RPBE//rev-vdW-DF2 gives the reaction Ru(C2H5)Cp(CO)2* → Ru(CH3CH)Cp(CO)2* + H* on Ru(10-11) a transition-state energy relative to the adsorbed reactant of 0.48 eV and a transition-state energy relative to the gas-phase reactant of -0.21 eV.
rev-vdW-DF2 gives the reaction Ni(Me-amd)* → Ni(CH3NC(CH3)NCH2)* + H* on Ni-terminated δ-Ni2Si(100) (axes b < a < c) (Me-amd: N,N'-dimethylacetamidinate) (remark: this method missed its lab check; the barrier may be too low, as DFT didn't follow the whole path) a transition-state energy relative to the adsorbed reactant of 0.82 eV.
rev-vdW-DF2 gives the formation of cyclo[CCHCHCHCH]* and H* from a chemisorbed Cp ligand on Rh(211) (remark: this method missed its lab check) a transition-state energy relative to the adsorbed reactant of 0.76 eV.
r2SCAN+rVV10//rev-vdW-DF2 gives CH₃CH_ads → CH₃C_ads + H_ads on aluminum-terminated Al₃Ti(110) (remark: the same calculation in rev-vdW-DF2 missed its lab check) a transition-state energy relative to the adsorbed reactant of 0.53 eV.
rev-vdW-DF2 predicts that SiClI₃_ads → SiI₃_ads + Cl_ads on silicon-terminated TaSi₂(10-12) (remark: this method missed its lab check; the path may rise further; only an estimate, as no saddle converged; further bonds break past the saddle) has a transition-state energy relative to the adsorbed reactant of 0.23 eV and a transition-state energy relative to the gas-phase reactant of -0.50 eV.
RPBE//rev-vdW-DF2 gives acetylacetonate release SiH₂OC(CH₃)(CHC(CH₃)(O))* → acac* + SiH₂* on mixed Co/Si-terminated CoSi(100) (acac: acetylacetonate) (remark: further bonds break past the saddle) a transition-state energy relative to the adsorbed reactant of 1.21 eV.
RPBE//rev-vdW-DF2 predicts that the reaction SiH3N(CH3)2* → N(CH3)2* + SiH3* on Si-terminated IrSi(011) (axes b < a < c) (remark: a pose with a barely broken bond is lower; it probably has a faster way to split; only an estimate, as no saddle converged) has a transition-state energy relative to the adsorbed reactant of 0.20 eV.
r2SCAN+rVV10//rev-vdW-DF2 predicts that H atom transfer from adsorbed HCN to the Si-terminated C54-TiSi₂(111) surface, leaving CN* (remark: the same calculation in rev-vdW-DF2 missed its lab check) has a transition-state energy relative to the adsorbed reactant of 1.47 eV and a transition-state energy relative to the gas-phase reactant of -0.21 eV.
RPBE//rev-vdW-DF2 predicts that the elementary step H₂O₂* → 2OH* on the Ir(111) surface has a transition-state energy relative to the adsorbed reactant of 0.14 eV and a transition-state energy relative to the gas-phase reactant of 0.07 eV.
rev-vdW-DF2 predicts that the decomposition of adsorbed HCl to Cl and H adatoms over aluminum-terminated gamma-TiAl(110) (remark: this method missed its lab check) has a transition-state energy relative to the adsorbed reactant of 0.07 eV and a transition-state energy relative to the gas-phase reactant of -0.19 eV.
RPBE//rev-vdW-DF2 predicts that the reaction AlH(CH3)2* → Al(CH3)2* + H* on Al-terminated θ-CuAl2(001) precovered with 15.7 Al per nm² (lateral cell area: 1.46 nm²) (remark: the surface itself rearranges) has a transition-state energy relative to the adsorbed reactant of 0.21 eV, a reverse barrier referenced to the products adsorbed separately of 0.18 eV, a transition-state energy relative to the gas-phase reactant of -0.49 eV and a TS energy shift, covered minus clean surface, gas-referenced of 0.08 eV.
rev-vdW-DF2 predicts that the reaction Al(CH3)2(Cp)* → Al(CH3)(Cp)* + CH3* on Al-terminated Al3Ta(110) (remark: this method missed its lab check; only an estimate, as no saddle converged) has a transition-state energy relative to the adsorbed reactant of 0.62 eV and a transition-state energy relative to the gas-phase reactant of -0.91 eV.
optB88-vdW//rev-vdW-DF2 gives the dissociation of adsorbed CH₂CCH₂ into adsorbed CH₂CCH and H on the Al/Rh-terminated RhAl(110) surface (remark: the same calculation in rev-vdW-DF2 missed its lab check) a transition-state energy relative to the adsorbed reactant of 0.94 eV and a transition-state energy relative to the gas-phase reactant of -0.63 eV.
optB88-vdW//rev-vdW-DF2 predicts that the reaction HCOOH* → HCO* + OH* on Mo(110) precovered with 10.7 F per nm² (1.12 nm² cell) (remark: the same calculation in rev-vdW-DF2 missed its lab check on clean surfaces' barriers; the layer rearranges into a higher form than its reference, and a lower one may exist; the layer has a lower arrangement that the search missed; the barrier may be too high, as the path starts above the reactants' lowest state) has a transition-state energy relative to the adsorbed reactant of 0.49 eV and a reverse barrier referenced to the products adsorbed separately of 2.01 eV.
rev-vdW-DF2 gives the reaction Ti(NH2)F3* → Ti(NH)F3* + H* on N/Ti-terminated TiN(100) (remark: this method missed its lab check) a transition-state energy relative to the adsorbed reactant of 1.38 eV.
rev-vdW-DF2 gives CHCHC(CHC)CHCH(a) → CHCHC(CHC)CHC(a) + H(a) on the Co(0001) facet (remark: this method missed its lab check) a transition-state energy relative to the adsorbed reactant of 0.48 eV.
r2SCAN+rVV10//rev-vdW-DF2 gives the reaction Ta((CH3)3CN)(CH3NCH2)(N(CH3)2)2* → Ta((CH3)3CN)(N(CH3)2)2* + CH3NCH2* on N-terminated ε-TaN(10-11) (remark: the same calculation in rev-vdW-DF2 missed its lab check) a transition-state energy relative to the adsorbed reactant of 0.29 eV.
rev-vdW-DF2 gives the reaction CH3NH* → CH3N* + H* on Si-terminated Mo5Si3(110) (remark: this method missed its lab check) a transition-state energy relative to the adsorbed reactant of 1.23 eV.
r2SCAN+rVV10//rev-vdW-DF2 gives the dissociation of adsorbed C₂H₄ into adsorbed CH₂CH and H on the Al/Sc-terminated Al₃Sc(111) surface (remark: the same calculation in rev-vdW-DF2 missed its lab check) a transition-state energy relative to the adsorbed reactant of 1.09 eV and a transition-state energy relative to the gas-phase reactant of -0.05 eV.
RPBE//rev-vdW-DF2 predicts that SiHI(a) → SiI(a) + H(a) on the Cu(111) facet has a transition-state energy relative to the adsorbed reactant of 0.22 eV.
RPBE//rev-vdW-DF2 gives the dissociation of adsorbed CH₂ into adsorbed CH and H on the Al/Ni-terminated NiAl(110) surface a transition-state energy relative to the adsorbed reactant of 0.30 eV.
rev-vdW-DF2 gives the reaction iPr-dad* → CH3CH(CH3)NCHCNCH(CH3)CH3* + H* on Si-terminated NiSi2(111) (iPr-dad: 1,4-diisopropyl-1,4-diazabutadiene) (remark: this method missed its lab check) a transition-state energy relative to the adsorbed reactant of 1.18 eV and a transition-state energy relative to the gas-phase reactant of -1.49 eV.
rev-vdW-DF2 gives the dissociation of Mo(HF)(NH)* into Mo(NH)* and HF* on Mo/N-terminated β-Mo₂N(001) (remark: this method missed its lab check) a transition-state energy relative to the adsorbed reactant of 0.37 eV.
RPBE//rev-vdW-DF2 predicts that decomposition of surface-bound CHNH to CNH* and H* on Ru/Si-terminated CsCl-type RuSi (110) has a transition-state energy relative to the adsorbed reactant of 0.99 eV.